Computed values

HfS2 (space group Pa-3) by PET-MAD-S 1.6+D3(BJ) (machine-learned potential) → energy relative to the octahedral (1T) structure 239.6 meV/atom